We ran r2SCAN+D3(BJ) on a neutral Mo-on-vanadium antisite (site 1 of 2) in ordered VW0.5Mo0.5S4 (P3m1) (36-atom cell) and found that its average displacement of first-nearest-neighbor atoms away from the defect site is 0.033 Å and its maximum host-atom displacement Δr_max is 0.037 Å.

We ran r2SCAN on a neutral S vacancy (4-fold site) in In5S8 (I-4m2) (26-atom cell) and found that its average displacement of first-nearest-neighbor atoms away from the defect site is 0.822 Å and its maximum host-atom displacement Δr_max is 2.373 Å.

We ran r2SCAN on a neutral In vacancy (site 4 of 4) in In4GaAl3N8 (Cm) (32-atom cell) and found that its average displacement of first-nearest-neighbor atoms away from the defect site is 0.093 Å and its maximum host-atom displacement Δr_max is 0.217 Å.

We ran r2SCAN on a neutral Ge vacancy (site 1 of 2) in Y8Ge5S (I-4) (28-atom cell) and found that its average displacement of first-nearest-neighbor atoms away from the defect site is -0.003 Å and its maximum host-atom displacement Δr_max is 0.138 Å.